Calculations on Ni5Mn in Cmmm, #65 with SOGGA yield a formation energy from the elements of -0.05 eV/atom.
Calculations on BAl2PAs2 in I-4m2, #119 with PBEsol yield a single-crystal elastic constant C13 of 64.76 GPa, a single-crystal elastic constant C33 of 167.4 GPa, a single-crystal elastic constant C44 of 64.16 GPa, an isotropic Poisson ratio (VRH) of 0.256, a Vickers hardness (empirical model) of 8.098 GPa and a longitudinal wave velocity of the polycrystalline aggregate of 6.738 km/s.